Mg₉Er₂Mn₄Pb₈ (Cm) by DFT (PBE) => cell length a 10.43 Å, lattice parameter b 15.06 Å, unit-cell edge length c 8.260 Å, β (conventional cell) 117.9 °
ordered ZnSe₀.₅Te₀.₅ (P3m1), (0001) plane strained biaxially by +1% by Stillinger-Weber (force field) (remark: without LO-TO splitting) => highest Γ-point phonon frequency 310 cm⁻¹
In₃Se₂S (Cm), (001) plane strained biaxially by -3% by SevenNet-0+D3(BJ) (machine-learned potential) => E(ε) − E(0) 16.26 meV per atom, average in-plane stress (σ_xx + σ_yy)/2 (tensile > 0) -3.230 GPa
Al4N3P (Amm2) by PET-OMat-S (machine-learned potential) => Debye temperature from elastic wave velocities 727.7 K
YAlN₂ (Cm), Pm atomic arrangement with 50% mixed pairs by PET-OMAD-S (machine-learned potential) => energy difference ΔE with respect to the R3m ordered configuration -0.732 meV per atom
RbK₅Cr₂O₇ (Pc) by PBE+U => net magnetization 0.00 μ_B/atom
ordered InP₀.₂As₀.₄Sb₀.₄ (Cm) by MACE-MPA-0 (machine-learned potential) (remark: without LO-TO splitting) => highest Γ-point phonon frequency 293 cm⁻¹
Fe₂MnPd₃Ni₂ (Pmmm) by MACE-MPA-0 (machine-learned potential) (remark: not the ground state; without LO-TO splitting) => highest Γ-point phonon frequency 232 cm⁻¹